## a-InGaZnO (In:Ga:Zn = 3:2:1), O atom (bonded to 1 In, 1 Ga and 1 Zn at 1.81 to 2.05 Å), defect-free, melt-quenched sample 1
LAK on r²SCAN geometries results
remark: such values missed their lab check; a learned potential made the glass
quadrupole coupling C_Q of ¹⁷O: 3.31 MHz

## α-cristobalite SiO2(101) with 4.9 single silanols per nm², O atom (in C3H7Cl2HfO; bonded to C and Hf) of the adsorbed product of the step O-HfCl3* + iPrOH → O-HfCl2(OiPr)* + HCl (earlier: HfCl4 binds at O-H and loses Cl as HCl), coverage 0.61 per nm²
r²SCAN+rVV10 results
remark: the product may have lower forms
bond length O-C: 1.42 Å
bond length O-Hf: 1.87 Å
height above the adsorbate-free surface's top heavy atom: 2.4 Å

## melt-quenched amorphous InGaZnO<sub>4</sub> (quench rate 270 K/ps), In atom (bonded to 5 O; 3.05 Å from the defect) at interstitial H (charge +1; as a hydroxyl; nearest metals Zn at 2.4 Å, Zn at 2.5 Å, Ga at 2.6 Å, In at 2.8 Å and Zn at 2.8 Å)
LAK on r²SCAN geometries results
remark: such values missed their lab check, which had only other elements; a learned potential made the glass; includes a lasting rearrangement of the glass
quadrupole coupling C_Q of ¹¹⁵In: -159 MHz

## formation of the HfCl⁺/H⁻ ion pair in electron collisions with free HfHCl molecules
B2GP-PLYP-D3(BJ)//ωB97X-D3(BJ) results
remark: not checked against measurements
thermochemical threshold energy at 0 K: 9.24 eV

## β-N<sub>4</sub>Si<sub>3</sub>, Ta<sub>Si</sub> defect, charge 0, spin 1/2, about Cs symmetry, nucleus: N with 2 Si at 1.72 Å and 1 Ta at 2.01 Å, 2.01 Å from the atom with the most spin
DD-PBE0 on HSE06 geometries results
isotropic ¹⁴N hyperfine coupling a: -1.45 MHz
axial ¹⁴N hyperfine coupling b (A∥ = a + 2b): 2.13 MHz
quadrupole coupling eQVzz/h of ¹⁴N: -1.66 MHz
net spin on the atom (in its Voronoi cell): 0.050 electrons

## an adatom of Sb on free-standing monolayer 1T-SnSe2
hybrid DFT (HSE06) results
remark: depends on the cell's size; not checked against measurements
formation energy when neutral (from solid Sb): 1.02 eV

## SnOI<sub>2</sub> → SnOI + I (gas phase)
CCSD(T)//ωB97X-D3(BJ) results
remark: not checked against measurements
bond dissociation energy at 0 K: 1.92 eV

## GeCl<sub>4</sub>/NH-terminated TiN(111), NH filling the next N layer, intact molecule, surface coverage 1.08 nm^-2
r²SCAN+rVV10 results
remark: an idealized termination; at best metastable, as a reacted form is lower in r2SCAN+rVV10
net Bader charge on the adsorbate: -0.45 e
work function change on adsorption: 1.90 eV

## monoclinic P21/c Hf<sub>0.75</sub>Zr<sub>0.25</sub>O<sub>2</sub>, stress-free, Hf<sub>24</sub>Zr<sub>8</sub>O<sub>64</sub> SQS supercell, one configuration
hybrid DFT (HSE06) results
remark: not checked against measurements
mean optical permittivity: 4.33

## clean Mo(110) surface, reaction Mo(CO)6 → Mo(CO)5* + CO* at a full inhibitor layer of trimethylamine (bound by NMe3 → C3H8N* + ½ H2; 3.3 per nm²), 1.54 nm² periodic slab, gas held at 10 Pa
transition-state theory on optB88-vdW//r²SCAN+rVV10 results
remark: not checked against measurements; from a constrained structure, not a true saddle; the rate leaves out the wait in a deeper state, so may be far too fast; the top may be a constrained point on the way into the layer; with estimated vibrations
log10 of the net rate per site in s⁻¹, ignoring competing reactions (150 °C): 0.2
log10 of the net rate per site in s⁻¹, ignoring competing reactions (250 °C): -0.2
log10 of the net rate per site in s⁻¹, ignoring competing reactions (350 °C): -0.4

## IrClBr<sub>2</sub> → IrBr<sub>2</sub> + Cl (gas phase)
CCSD(T)//ωB97X-D3(BJ) results
remark: not checked against measurements
bond dissociation energy at 0 K: 2.49 eV

## TiO<sub>2</sub> anatase, (001) film, 0% epitaxial strain, I41/amd structure
r²SCAN+rVV10 results
remark: not checked against measurements
calculated band gap: 2.55 eV

## gaseous Sb(SiH3)2, name: bis(silyl)antimony
CCSD(T)//ωB97X-D3(BJ) results
remark: not checked against measurements
vertical ionization energy: 8.20 eV
adiabatic ionization energy: 7.96 eV
vertical electron affinity: 1.93 eV
adiabatic electron affinity: 2.08 eV
anion vertical detachment energy: 2.24 eV

## hexagonal La2O3 in P-3m1, In on La's site next to a vacancy of La, in the lowest form on its migration path
DFT (r2SCAN) results
remark: a rival form or path lies close; an unsure charge correction; not checked against measurements
relaxation volume (charge -3, Fermi level at the valence band top): 3.6 Å³
relaxation volume (charge -3, Fermi level at the conduction band bottom): 2.7 Å³

## clean Cu(111) surface, band of the skeletal bend at NH bonded to C and two Cu (mixed with the bend of NH bonded to C and two Cu; one mode per cell) at the reacting site after the step aniline → NHPh* + H* (aniline dissociates at a bond to H), 0.9 nm² supercell
DFT (PBEsol) results
remark: not checked against measurements; the product may have lower forms
infrared intensity (per cell, field normal to the surface): 1.4 km/mol

## silyl-transfer reaction SiF<sub>4</sub> + SiH<sub>4</sub> → SiH<sub>3</sub>SiF<sub>3</sub> + HF in the gas phase
ωB97X-D3(BJ) results
Si-Si distance (new bond in the first product): 2.32 Å
Si-Si Mayer bond order (new bond in the first product): 0.94
Hirshfeld charge on the Si at the reaction site in the first product: 0.49 e
H-F distance (new bond in the second product): 0.93 Å
H-F Mayer bond order (new bond in the second product): 0.97

## decomposition of adsorbed CCCCC to adsorbed CCCC and adsorbed atomic carbon on the Ru(10-15) surface
harmonic transition-state theory on rev-vdW-DF2 results
remark: this method missed its lab check on barriers
log10 of the forward rate constant in s⁻¹ (200 °C): 2.1
log10 of the forward rate constant in s⁻¹ (300 °C): 4.0
log10 of the forward rate constant in s⁻¹ (400 °C): 5.3
log10 of the backward rate constant in s⁻¹ (300 °C, per site at unit coverages): -1.9

## bixbyite Dy<sub>2</sub>O<sub>3</sub>, Ta<sub>i</sub> defect
DFT (r2SCAN) results
distance from the Ta atom to its nearest neighbour, O (charge +5): 1.99 Å
distance from the Ta atom to its nearest neighbour, O (charge +4): 2.04 Å
distance from the Ta atom to its nearest neighbour, O (charge +3): 2.13 Å
distance from the Ta atom to its nearest neighbour, O (charge +2): 2.21 Å
distance from the Ta atom to its nearest neighbour, O (charge +1): 2.25 Å
distance from the Ta atom to its nearest neighbour, O (charge 0): 2.28 Å

## pristine m-HfO<sub>2</sub>(001), ordered monolayer of the carboxylic acid C5H10O2 (R-COOH → RCOO* + H*, R = butyl, H* on a surface anion), 2.53 × 10¹⁴ molecules/cm², 2 per cell
BEEF-vdW on rev-vdW-DF2 geometries results
remark: this kind of calculation missed its lab check; such changes were mostly too negative; includes a rearrangement of the surface
change in work function on coating (the step in the vacuum level, with no band bending): -1.64 eV

## Ge, Mg<sub>Ge</sub> defect, -2 charge state, 1 × 10²⁰ defects per cm³, excluding phonon scattering by free carriers
HSE06 (partly with r²SCAN force constants) + T-matrix and Boltzmann transport results
remark: the same calculation in r2SCAN missed its lab check on dopants that give free carriers
lattice thermal conductivity at 300 K (free paths limited by boundaries to 20 nm): 6.88 W/(m K)
lattice thermal conductivity at 300 K (free paths limited by boundaries to 100 nm): 13.0 W/(m K)
lattice thermal conductivity at 300 K (free paths limited by boundaries to 1000 nm): 21.3 W/(m K)

## an isolated pair of neutral Tc and I atoms, lowest electronic state found, relative to the separate atoms
scalar-relativistic MP2 results
remark: not checked against measurements
interaction energy (1.4 Å apart): 49.75 eV
interaction energy (1.5 Å apart): 31.98 eV
interaction energy (1.6 Å apart): 20.52 eV
interaction energy (1.8 Å apart): 6.709 eV
interaction energy (2 Å apart): 0.655 eV
interaction energy (2.2 Å apart): -1.838 eV

## filled skutterudite Ge<sub>12</sub>LaPt<sub>4</sub>, at the r2SCAN equilibrium geometry
LAK results
ballistic conductance per area (across the (001) plane): 0.420 ×10¹⁵ S/m²
ballistic conductance per area (across the (110) plane): 0.439 ×10¹⁵ S/m²
ballistic conductance per area (across the (111) plane): 0.441 ×10¹⁵ S/m²

## NiSi2 in Fm-3m, randomly placed P atoms on Si sites, 12.1 per 100 lattice sites, or 18% of the Si sites, atoms at rest, averaged over directions
LDA + Kubo-Greenwood on PBEsol geometries results
remark: not checked against measurements
residual resistivity: 44.7 μΩ cm
residual resistivity per defect concentration: 3.7 μΩ cm per % of sites

## SiO2 on the polar faces of 4H-SiC (model 2), Si atom (bonded to 4 C at 1.80 to 1.91 Å; 1.8 Å from the defect's centre; 1.4 Å into the 4H-SiC from the interface at the C face (000-1) of 4H-SiC) at a C dangling bond (backed by three Si) (charge -1; 0.8 Å into the 4H-SiC from the interface at the C face (000-1) of 4H-SiC) in a stack
r²SCAN ΔSCF on HSE06 geometries results
remark: atoms' shifts narrowly missed their lab check; one small model of the interface; the frozen core made Si's shifts 12% too large in test molecules
core-level Si 2p binding-energy shift (relative to the mean line inside the 4H-SiC without the defect): -0.79 eV